* AlB2-type niobium diboride (P6/mmm, No. 191), ruthenium incorporated on the niobium sublattice, with 25% ruthenium: HSE06 hybrid DFT density of states within about 0.4 eV of the Fermi level 0.235 states/eV per atom
* RhZn2Ga (P6_3/mmc, No. 194): DFT (PBEsol) density of states within about 0.4 eV of the Fermi level 0.446 states/eV per atom
* La4AgZn3 (P4/mmm), Mg substituting for Ag, 1 in 4: WC density of states within about 0.4 eV of the Fermi level 0.954 states/eV per atom
* NbSn4S6Se4 (P3m1, No. 156), tellurium incorporated on the selenium sublattice (site 3 of 4), 1 out of 12: r2SCAN+D3(BJ) (remark: doubtful: the cells may differ in a second way, such as a distortion that only some of them made, so their differences needn't come from the stated change) density of states within about 0.4 eV of the Fermi level 0.176 states/eV per atom
* Sr2MgPt4Ga3 (P-4m2, No. 115): vdW-DF-cx density of states within about 0.4 eV of the Fermi level 0.458 states/eV per atom
* Mg3IrZn8 (Cm), neutral C interstitial, 36-atom cell: r2SCAN meta-GGA density of states within about 0.4 eV of the Fermi level 0.234 states/eV per atom
* Ca5SbP2 (Fmmm), Se substituting for P, 1 in 8: HSE06 hybrid DFT density of states within about 0.4 eV of the Fermi level 0.248 states/eV per atom
* 1T-NbS2 (P-3m1), Ta substituting for Nb, 1 in 9: r2SCAN+D3(BJ) density of states within about 0.4 eV of the Fermi level 0.489 states/eV per atom